Mo in #229, Si-N pair (Si on Mo's site and interstitial N), 108-atom host supercell
functional: RPBE on rescaled r2SCAN geometries
remark: not checked against measurements; the interaction reaches far, so further shells and periodic images may matter; only an order of magnitude, with no vibrational entropy
log10 of the equilibrium association constant K = [XY]/([X][Y]) in dilute solution at 100 °C (pair and free-solute concentrations per host atom): 8.4
log10 of the equilibrium association constant K = [XY]/([X][Y]) in dilute solution at 400 °C (pair and free-solute concentrations per host atom): 4.8

substitutional nitrogen (N_O) near the interface in an amorphous Al₂O₃-on-InGaZnO₄ stack, both layers amorphous, within non-crystalline InGaZnO₄, 6.5 Å from interface no. 1
functional: HSE06
remark: one site in one model; includes a wider rearrangement of the stack; a lower state of another sort isn't counted; an unsure charge correction; its depth differs with its charge; this method missed its lab check
thermodynamic charge-state transition energy (+7/+5) measured from the valence band top of amorphous InGaZnO₄: 1.35 eV

β-phase Si₃N₄ (0001) surface functionalized with fluorine at 6.0 atoms/nm² and NH at 6.0 groups/nm², etch step (*N)SiF3 + H2O(g) → *NH + SiF3(OH)(g) (H2O breaking the last Si-N back bond; once the site has reacted with 2 HF), periodic slab with a lateral area of 1.50 nm²
functional: HSE06-D3(BJ)//r2SCAN+rVV10 with a CCSD(T) cluster correction
remark: not checked against measurements
binding energy of the reactant to the surface (negative if bound): -0.43 eV
E_rxn (non-interacting products minus non-interacting reactants): -0.44 eV
reaction energy ΔE_r (free reactants to adsorbed products, desorption excluded): -0.71 eV
E_des of the gaseous product: 0.27 eV

Si-substituted wurtzite ZnO (cation-site fraction 2.08%) with compensating cation vacancies (cation-site fraction 2.08%), zero pressure, single Zn₄₆SiO₄₈ SQS realization, lowest switching path found with all atoms free to move independently, 48 f.u.
functional: PBEsol
remark: not checked against measurements
polarization switching barrier: 52.3 meV per formula unit

otherwise hydrogen-terminated Ge(110) surface, band of the symmetric B-H stretch of BH2 bonded to two Ge (one mode per cell) at the reacting site after the step B2H6(g) → BH3* + BH3(g) (at two bonded surface atoms (bare Ge and bare Ge)), lateral cell size 1.4 nm²
functional: r2SCAN+rVV10
remark: the product may have lower forms
mean bond length ⟨r⟩ of the stretching bonds: 1.194 Å
Cartesian interatomic force constant along the bond: 21.8 eV/Å²

HfF4(100), ligand transfer F* + BCl3 → Cl* + BFCl2, which hands Cl to a top Hf atom (originally bonded to 6 F; already with 2 Cl in place of as many F), 1.52 nm² cell
functional: HSE06-D3(BJ)//r2SCAN+rVV10
remark: not checked against measurements
initial-state adsorption energy E_ads (negative values indicate binding): -0.34 eV

bare Ru(0001), band of the symmetric Ru-N stretch of N bonded to two C and two Ru (mixed with the motion of the slab's own bonds; one mode per cell) at the reacting site before the step SiMe3* → SiMe2* + Me* (earlier: SiMe3(NMe2) dissociates at its bond to NMe2), 1.0 nm² cell
functional: PBEsol
remark: such values missed their lab check in r2SCAN+rVV10
harmonic vibrational wavenumber ν̃: 309 cm⁻¹

O_i in a-In-Zn-O (In:Zn = 2:1), at a site where it rests at charge 0 as a peroxide ion, with O bonded to In at 2.16 Å, In at 2.36 Å, In at 2.43 Å, In at 2.57 Å, and O bonded to In at 2.20 Å, In at 2.31 Å, Fermi level at the conduction band minimum, against ½O2
functional: r2SCAN
remark: a learned potential made the glass; not checked against measurements, and a related check on crystals missed; one site in one model
energy required to form the defect in charge state -2: -0.30 eV